perovskite CaTiO3 with 1 In and 1 Ta both substituting for Ti per 8 formula units, lowest arrangement found, stress-free, space group P1, pseudocubic axes a ≤ b ≤ c by r2SCAN+rVV10 (remark: not checked against measurements) => unit cell parameter a 3.837 angstrom, unit-cell edge length b 3.853 angstrom, length of lattice vector c 3.865 angstrom, V/f.u. 57.13 Å^3, mean octahedron–anion–octahedron bond angle 151.7 degrees, greatest deviation of any interaxial angle from 90° 1.3 degrees
perovskite KTaO3, (110) film at 0% biaxial strain, space group Pm-3m, pseudocubic axes a ≤ b by LDA (remark: not checked against measurements) => unit cell parameter a 3.957 angstrom, unit-cell edge length b 3.957 angstrom, length of lattice vector c 3.957 angstrom, V/f.u. 61.97 Å^3, mean octahedron–anion–octahedron bond angle 180.0 degrees
wurtzite ZnO doped with 8.33% Cd on the cation sites, (0001) film at -1% biaxial strain, one quasi-random Zn44Cd4O48 cell by PBEsol (remark: not checked against measurements) => a lattice parameter 3.227 angstrom, unit-cell dimension along the c axis 5.306 angstrom
Mg-Mo co-doped h-BN-like GaN (6.25% Mg, 2.08% Mo of cation sites), constrained to be planar, stress-free, one quasi-random Ga44Mg3MoN48 cell by r2SCAN+rVV10 (remark: not checked against measurements) => a lattice parameter 3.321 angstrom, unit-cell dimension along the c axis 4.671 angstrom